Calculated properties

Compound & Symmetry & Case & Theory & Remark & Result \\
\hline
HfN & Fm-3m & unsupported (110) film with a thickness of 0.64 nm, made, at 300 K, for charge transport in the [001] direction in a slab of 4 atomic planes & PBEsol on rescaled r2SCAN geometries & not checked against measurements; functionals differ widely on its moments; a lower magnetic state may have been missed & width-normalized ballistic conductance 4.44 G₀/nm; ballistic electrical conductance divided by cross-section area 0.542 ×10¹⁵ S/m²; ratio of ballistic conductance per cross-sectional area to that of the bulk 0.503; relative conductivity σ/σ_bulk (constant-τ approximation, same τ for both) 0.271 \\
WC & P-6m2 & free-standing 0.71 nm thick (0001) film, 5 atomic layers, both faces W-terminated, with 6.8 Cl atoms/nm² adsorbed in an ordered layer on the top face, 300 K, current along [1-100] & RPBE on rescaled r2SCAN geometries & not checked against measurements; the adsorbed atoms are so close that they probably repel and overlap & width-normalized ballistic conductance 5.37 G₀/nm; ballistic electrical conductance divided by cross-section area 0.583 ×10¹⁵ S/m²; ratio of ballistic conductance per cross-sectional area to that of the bulk 2.12; relative conductivity σ/σ_bulk (constant-τ approximation, same τ for both) 1.37; G_bal/G_bal,clean along the same crystal direction 1.04 \\
PdSi & Pnma & unsupported (010) film with a thickness of 0.17 nm, made, 1 atom thick, at 300 K, current in the [100] direction & PBEsol on rescaled r2SCAN geometries & not checked against measurements; as cut, the layer is separate chains rather than a bonded sheet; partly reconstructed from the ideal cut & ballistic-limit G/W (chemical potential shift Δμ = -0.2 eV) 2.85 G₀/nm; ballistic-limit G/W (chemical potential shift Δμ = -0.1 eV) 2.62 G₀/nm; ballistic-limit G/W (chemical potential shift Δμ = +0.1 eV) 1.68 G₀/nm; ballistic-limit G/W (chemical potential shift Δμ = +0.2 eV) 1.33 G₀/nm \\
IrAl3 & P63/mmc & unsupported (11-20) film with a thickness of 1.49 nm, made, at 300 K, for charge transport in the [1-100] direction in a slab of 7 atomic planes & PBEsol + non-self-consistent spin-orbit coupling on rescaled r2SCAN geometries & not checked against measurements & width-normalized ballistic conductance 5.94 G₀/nm; ballistic electrical conductance divided by cross-section area 0.308 ×10¹⁵ S/m²; ratio of ballistic conductance per cross-sectional area to that of the bulk 1.18; relative conductivity σ/σ_bulk (constant-τ approximation, same τ for both) 1.11 \\
Cu & Fm-3m & free-standing 1.14 nm thick (110) film, 9 atomic layers, with 5.5 H atoms/nm² adsorbed in an ordered layer on the top face, 300 K, current along [001] & PBEsol on rescaled r2SCAN geometries & not checked against measurements & ballistic-limit G/W (chemical potential shift Δμ = -0.2 eV) 10.1 G₀/nm; ballistic-limit G/W (chemical potential shift Δμ = -0.1 eV) 11.2 G₀/nm; ballistic-limit G/W (chemical potential shift Δμ = +0.1 eV) 11.2 G₀/nm; ballistic-limit G/W (chemical potential shift Δμ = +0.2 eV) 11.6 G₀/nm \\
TaC & Fm-3m & unsupported (110) film with a thickness of 1.74 nm, made, at 300 K, for charge transport in the [001] direction in a slab of 11 atomic planes & PBEsol on rescaled r2SCAN geometries & not checked against measurements & ballistic-limit G/W (chemical potential shift Δμ = -0.2 eV) 17.5 G₀/nm; ballistic-limit G/W (chemical potential shift Δμ = -0.1 eV) 17.8 G₀/nm; ballistic-limit G/W (chemical potential shift Δμ = +0.1 eV) 18.1 G₀/nm; ballistic-limit G/W (chemical potential shift Δμ = +0.2 eV) 19.5 G₀/nm \\
AlTi & P4/mmm & unsupported (110) film with a thickness of 1.27 nm, made, indices referred to the 4-atom cell, 9 layers, both surfaces Al-terminated, 300 K, current along [1-10] & PBEsol on rescaled r2SCAN geometries & not checked against measurements; a lower magnetic state may have been missed & width-normalized ballistic conductance 11.1 G₀/nm; ballistic electrical conductance divided by cross-section area 0.681 ×10¹⁵ S/m²; ratio of ballistic conductance per cross-sectional area to that of the bulk 0.768; relative conductivity σ/σ_bulk (constant-τ approximation, same τ for both) 0.658 \\
Ag & Fm-3m & unsupported (111) film with a thickness of 0.71 nm, made, thickness: 3 atomic layers, top-side adsorbate: ordered Cl at 6.9 atoms/nm², temperature: 300 K, transport direction: [10-1] & r²SCAN & not checked against measurements; the adsorbed atoms are so close that they probably repel and overlap & ballistic-limit G/W (chemical potential shift Δμ = -0.2 eV) 6.06 G₀/nm; ballistic-limit G/W (chemical potential shift Δμ = -0.1 eV) 6.11 G₀/nm; ballistic-limit G/W (chemical potential shift Δμ = +0.1 eV) 5.40 G₀/nm; ballistic-limit G/W (chemical potential shift Δμ = +0.2 eV) 5.49 G₀/nm \\
AlOs & Pm-3m & unsupported (111) film with a thickness of 1.82 nm, made, 21-atomic-layer slab, Al termination on both surfaces, 300 K, current ∥ [1-21] & PBEsol + non-self-consistent spin-orbit coupling on rescaled r2SCAN geometries & not checked against measurements & ballistic-limit G/W (chemical potential shift Δμ = -0.2 eV) 19.5 G₀/nm; ballistic-limit G/W (chemical potential shift Δμ = -0.1 eV) 18.0 G₀/nm; ballistic-limit G/W (chemical potential shift Δμ = +0.1 eV) 16.1 G₀/nm; ballistic-limit G/W (chemical potential shift Δμ = +0.2 eV) 16.1 G₀/nm \\
TiSi2 & Fddd & unsupported (111) film with a thickness of 0.87 nm, made, shortest axis a, longest axis c, slab of 14 atomic planes terminated by Si on both sides, cut 0.28 Å above the next Si plane, top face carrying an ordered O layer at 4.4 atoms nm⁻², at 300 K with current in the [10-1] direction & RPBE on rescaled r2SCAN geometries & not checked against measurements; partly reconstructed from the ideal cut & width-normalized ballistic conductance 3.98 G₀/nm; ballistic electrical conductance divided by cross-section area 0.352 ×10¹⁵ S/m²; ratio of ballistic conductance per cross-sectional area to that of the bulk 0.611; relative conductivity σ/σ_bulk (constant-τ approximation, same τ for both) 0.286 \\
Al3Ru2 & I4/mmm & unsupported (110) film with a thickness of 0.65 nm, made, at 300 K, for charge transport in the [1-1-1] direction in a slab of 3 atomic planes & r²SCAN & not checked against measurements & width-normalized ballistic conductance 4.70 G₀/nm; ballistic electrical conductance divided by cross-section area 0.558 ×10¹⁵ S/m²; ratio of ballistic conductance per cross-sectional area to that of the bulk 1.71; relative conductivity σ/σ_bulk (constant-τ approximation, same τ for both) 1.51 \\
AlNb3 & Pm-3n & unsupported (100) film with a thickness of 1.5 nm, made, 11-atomic-layer film at 300 K, mixed Al–Nb termination at each surface, current flow along the less conducting <100> direction in the film plane & RPBE on rescaled r2SCAN geometries & not checked against measurements; functionals differ widely on its moments & ballistic-limit G/W (chemical potential shift Δμ = -0.2 eV) 7.99 G₀/nm; ballistic-limit G/W (chemical potential shift Δμ = -0.1 eV) 7.49 G₀/nm; ballistic-limit G/W (chemical potential shift Δμ = +0.1 eV) 6.44 G₀/nm; ballistic-limit G/W (chemical potential shift Δμ = +0.2 eV) 6.38 G₀/nm \\
TaN & Fm-3m & unsupported (110) film with a thickness of 0.78 nm, made, at 300 K, for charge transport in the [1-10] direction in a slab of 5 atomic planes & r²SCAN & not checked against measurements; magnetic here, unlike the bulk, perhaps spuriously & ballistic-limit G/W (chemical potential shift Δμ = -0.2 eV) 6.54 G₀/nm; ballistic-limit G/W (chemical potential shift Δμ = -0.1 eV) 6.46 G₀/nm; ballistic-limit G/W (chemical potential shift Δμ = +0.1 eV) 5.90 G₀/nm; ballistic-limit G/W (chemical potential shift Δμ = +0.2 eV) 5.55 G₀/nm \\
TaSi2 & P6222 & unsupported (0001) film with a thickness of 1.75 nm, made, at 300 K, for charge transport in the [11-20] direction in a slab of 8 atomic planes & PBEsol on rescaled r2SCAN geometries & not checked against measurements & width-normalized ballistic conductance 10.7 G₀/nm; ballistic electrical conductance divided by cross-section area 0.477 ×10¹⁵ S/m²; ratio of ballistic conductance per cross-sectional area to that of the bulk 1.27; relative conductivity σ/σ_bulk (constant-τ approximation, same τ for both) 0.974 \\
Al3Pt2 & P-3m1 & unsupported (10-10) film with a thickness of 1.17 nm, made, 10-atomic-layer slab, Al termination on both surfaces, 300 K, current ∥ [0001] & PBEsol + non-self-consistent spin-orbit coupling on rescaled r2SCAN geometries & not checked against measurements & ballistic-limit G/W (chemical potential shift Δμ = -0.2 eV) 3.13 G₀/nm; ballistic-limit G/W (chemical potential shift Δμ = -0.1 eV) 3.09 G₀/nm; ballistic-limit G/W (chemical potential shift Δμ = +0.1 eV) 3.28 G₀/nm; ballistic-limit G/W (chemical potential shift Δμ = +0.2 eV) 3.44 G₀/nm \\
OsSi & Pm-3m & unsupported (110) film with a thickness of 2.91 nm, made, at 300 K, for charge transport in the [001] direction in a slab of 14 atomic planes & PBEsol + non-self-consistent spin-orbit coupling on rescaled r2SCAN geometries & not checked against measurements & width-normalized ballistic conductance 16.9 G₀/nm; ballistic electrical conductance divided by cross-section area 0.449 ×10¹⁵ S/m²; ratio of ballistic conductance per cross-sectional area to that of the bulk 1.27; relative conductivity σ/σ_bulk (constant-τ approximation, same τ for both) 0.815 \\
NbAs & I41md & unsupported (100) film with a thickness of 1.73 nm, made, at 300 K, for charge transport in the [010] direction in a slab of 10 atomic planes & PBEsol on rescaled r2SCAN geometries & not checked against measurements; functionals differ widely on its moments; very sensitive to the Fermi level & ballistic-limit G/W (chemical potential shift Δμ = -0.2 eV) 7.39 G₀/nm; ballistic-limit G/W (chemical potential shift Δμ = -0.1 eV) 6.26 G₀/nm; ballistic-limit G/W (chemical potential shift Δμ = +0.1 eV) 4.22 G₀/nm; ballistic-limit G/W (chemical potential shift Δμ = +0.2 eV) 4.21 G₀/nm \\
Os & P63/mmc & unsupported (0001) film with a thickness of 1.08 nm, made, thickness: 5 atomic layers, top-side adsorbate: ordered Cl at 7.7 atoms/nm², temperature: 300 K, transport direction: [11-20] & PBEsol + non-self-consistent spin-orbit coupling on rescaled r2SCAN geometries & not checked against measurements; the adsorbed atoms are so close that they probably repel and overlap & ballistic-limit G/W (chemical potential shift Δμ = -0.2 eV) 13.6 G₀/nm; ballistic-limit G/W (chemical potential shift Δμ = -0.1 eV) 14.0 G₀/nm; ballistic-limit G/W (chemical potential shift Δμ = +0.1 eV) 15.1 G₀/nm; ballistic-limit G/W (chemical potential shift Δμ = +0.2 eV) 16.1 G₀/nm \\
HfAl3 & I4/mmm & unsupported (112) film with a thickness of 0.23 nm, made, D0₂₂ (tI8) phase, 1 atomic layer, temperature 300 K, current flowing along [1-10] & r²SCAN & not checked against measurements; the relaxation wasn't fully converged; magnetic here, unlike the bulk, perhaps spuriously; functionals differ widely on its moments & ballistic-limit G/W (chemical potential shift Δμ = -0.2 eV) 2.13 G₀/nm; ballistic-limit G/W (chemical potential shift Δμ = -0.1 eV) 1.84 G₀/nm; ballistic-limit G/W (chemical potential shift Δμ = +0.1 eV) 1.23 G₀/nm; ballistic-limit G/W (chemical potential shift Δμ = +0.2 eV) 1.66 G₀/nm \\
TaAs & I41md & unsupported (001) film with a thickness of 1.17 nm, made, non-symmetric slab, 8 layers of atoms, tantalum-terminated upper face decorated with ordered oxygen adatoms (8.4 nm⁻²), at 300 K, current parallel to the more resistive <100> axis in the film plane & r²SCAN & not checked against measurements & width-normalized ballistic conductance 4.49 G₀/nm; ballistic electrical conductance divided by cross-section area 0.297 ×10¹⁵ S/m²; ratio of ballistic conductance per cross-sectional area to that of the bulk 7.28; relative conductivity σ/σ_bulk (constant-τ approximation, same τ for both) 6.84 \\
W2N & I41/amd & unsupported (100) film with a thickness of 0.43 nm, made, at 300 K, for charge transport in the [001] direction in a slab of 2 atomic planes & PBEsol on rescaled r2SCAN geometries & not checked against measurements & ballistic-limit G/W (chemical potential shift Δμ = -0.2 eV) 5.74 G₀/nm; ballistic-limit G/W (chemical potential shift Δμ = -0.1 eV) 5.55 G₀/nm; ballistic-limit G/W (chemical potential shift Δμ = +0.1 eV) 4.35 G₀/nm; ballistic-limit G/W (chemical potential shift Δμ = +0.2 eV) 3.55 G₀/nm \\
CoSi & P213 & unsupported (110) film with a thickness of 0.62 nm, made, 12-layer slab, both surfaces Si-terminated, cut 0.58 Å above the underlying Co/Si layer, 3.7 O atoms/nm² ordered on the upper surface only, T = 300 K, transport along [1-10] & PBEsol on rescaled r2SCAN geometries & not checked against measurements; functionals differ widely on its moments & width-normalized ballistic conductance 2.86 G₀/nm; ballistic electrical conductance divided by cross-section area 0.357 ×10¹⁵ S/m²; ratio of ballistic conductance per cross-sectional area to that of the bulk 4.70; relative conductivity σ/σ_bulk (constant-τ approximation, same τ for both) 4.17; majority-spin ballistic conductance fraction G_maj/(G_maj + G_min) 57 %; G_bal/G_bal,clean along the same crystal direction 0.907 \\
ScAl2 & Fd-3m & unsupported (111) film with a thickness of 1.09 nm, made, 9-atomic-layer slab, both surfaces Al-terminated, unrelaxed spacing of 1.64 Å to the subsurface Sc layer, T = 300 K, transport along [1-21] & PBEsol on rescaled r2SCAN geometries & not checked against measurements & ballistic-limit G/W (chemical potential shift Δμ = -0.2 eV) 8.24 G₀/nm; ballistic-limit G/W (chemical potential shift Δμ = -0.1 eV) 7.63 G₀/nm; ballistic-limit G/W (chemical potential shift Δμ = +0.1 eV) 6.39 G₀/nm; ballistic-limit G/W (chemical potential shift Δμ = +0.2 eV) 4.87 G₀/nm \\
ZrSi2 & Cmcm & unsupported (110) film with a thickness of 1.19 nm, made, 20 atomic planes, both surfaces truncated at the Si plane 0.37 Å above the next Si plane, current in the [001] direction at 300 K & PBEsol on rescaled r2SCAN geometries & not checked against measurements & ballistic-limit G/W (chemical potential shift Δμ = -0.2 eV) 4.37 G₀/nm; ballistic-limit G/W (chemical potential shift Δμ = -0.1 eV) 3.60 G₀/nm; ballistic-limit G/W (chemical potential shift Δμ = +0.1 eV) 4.39 G₀/nm; ballistic-limit G/W (chemical potential shift Δμ = +0.2 eV) 4.43 G₀/nm \\
Ru & P63/mmc & unsupported (0001) film with a thickness of 2.99 nm, made, thickness: 14 atomic layers, top-side adsorbate: ordered F at 7.9 atoms/nm², temperature: 300 K, transport direction: [1-100] & PBEsol on rescaled r2SCAN geometries & not checked against measurements & ballistic-limit G/W (chemical potential shift Δμ = -0.2 eV) 51.3 G₀/nm; ballistic-limit G/W (chemical potential shift Δμ = -0.1 eV) 51.8 G₀/nm; ballistic-limit G/W (chemical potential shift Δμ = +0.1 eV) 53.6 G₀/nm; ballistic-limit G/W (chemical potential shift Δμ = +0.2 eV) 53.6 G₀/nm \\
Ti & P63/mmc & unsupported (0001) film with a thickness of 5.1 nm, made, at 300 K, for charge transport in the [11-20] direction in a slab of 22 atomic planes & PBEsol on rescaled r2SCAN geometries & not checked against measurements; functionals differ widely on its moments & ballistic-limit G/W (chemical potential shift Δμ = -0.2 eV) 40.2 G₀/nm; ballistic-limit G/W (chemical potential shift Δμ = -0.1 eV) 41.8 G₀/nm; ballistic-limit G/W (chemical potential shift Δμ = +0.1 eV) 54.0 G₀/nm; ballistic-limit G/W (chemical potential shift Δμ = +0.2 eV) 70.3 G₀/nm \\
Al2Cu & I4/mcm & unsupported (110) film with a thickness of 0.99 nm, made, 9 atomic planes, both surfaces truncated at the Al plane 1.35 Å above the next Al plane, ordered array of 4.9 Cl adatoms per nm² on the upper surface, current in the [001] direction at 300 K & RPBE on rescaled r2SCAN geometries & not checked against measurements & width-normalized ballistic conductance 6.94 G₀/nm; ballistic electrical conductance divided by cross-section area 0.533 ×10¹⁵ S/m²; ratio of ballistic conductance per cross-sectional area to that of the bulk 0.472; relative conductivity σ/σ_bulk (constant-τ approximation, same τ for both) 0.268; G_bal/G_bal,clean along the same crystal direction 0.591 \\
Pt2Si & I4/mmm & unsupported (112) film with a thickness of 0.41 nm, made, at 300 K, for charge transport in the [11-1] direction in a slab of 2 atomic planes & r²SCAN & not checked against measurements & ballistic-limit G/W (chemical potential shift Δμ = -0.2 eV) 5.67 G₀/nm; ballistic-limit G/W (chemical potential shift Δμ = -0.1 eV) 5.46 G₀/nm; ballistic-limit G/W (chemical potential shift Δμ = +0.1 eV) 5.90 G₀/nm; ballistic-limit G/W (chemical potential shift Δμ = +0.2 eV) 5.77 G₀/nm \\
Re & P63/mmc & unsupported (0001) film with a thickness of 1.34 nm, made, at 300 K, for charge transport in the [11-20] direction in a slab of 6 atomic planes & PBEsol + non-self-consistent spin-orbit coupling on rescaled r2SCAN geometries & not checked against measurements & width-normalized ballistic conductance 19.1 G₀/nm; ballistic electrical conductance divided by cross-section area 1.11 ×10¹⁵ S/m²; ratio of ballistic conductance per cross-sectional area to that of the bulk 1.14; relative conductivity σ/σ_bulk (constant-τ approximation, same τ for both) 1.16 \\
Mo3Si & Pm-3n & unsupported (100) film with a thickness of 0.18 nm, made, 1-atomic-layer film, top and bottom Mo/Si-terminated, 300 K, current along whichever in-plane ⟨100⟩ axis conducts more & r²SCAN & not checked against measurements; partly reconstructed from the ideal cut; magnetic here, unlike the bulk, perhaps spuriously; functionals differ widely on its moments & ballistic-limit G/W (chemical potential shift Δμ = -0.2 eV) 2.11 G₀/nm; ballistic-limit G/W (chemical potential shift Δμ = -0.1 eV) 0.610 G₀/nm; ballistic-limit G/W (chemical potential shift Δμ = +0.1 eV) 0.698 G₀/nm; ballistic-limit G/W (chemical potential shift Δμ = +0.2 eV) 2.85 G₀/nm \\
Ta2N & P-3m1 & unsupported (0001) film with a thickness of 1.96 nm, made, 12-atomic-layer slab, both surfaces Ta-terminated, unrelaxed spacing of 1.26 Å to the subsurface N layer, T = 300 K, transport along [1-100] & PBEsol + non-self-consistent spin-orbit coupling on rescaled r2SCAN geometries & not checked against measurements & width-normalized ballistic conductance 14.6 G₀/nm; ballistic electrical conductance divided by cross-section area 0.580 ×10¹⁵ S/m²; ratio of ballistic conductance per cross-sectional area to that of the bulk 0.879; relative conductivity σ/σ_bulk (constant-τ approximation, same τ for both) 0.606 \\
Al2Au & Fm-3m & unsupported (100) film with a thickness of 2.9 nm, made, 19-atomic-layer slab, Al termination on both surfaces, 300 K, current ∥ [001] & r²SCAN & not checked against measurements & ballistic-limit G/W (chemical potential shift Δμ = -0.2 eV) 27.8 G₀/nm; ballistic-limit G/W (chemical potential shift Δμ = -0.1 eV) 27.5 G₀/nm; ballistic-limit G/W (chemical potential shift Δμ = +0.1 eV) 27.5 G₀/nm; ballistic-limit G/W (chemical potential shift Δμ = +0.2 eV) 24.7 G₀/nm \\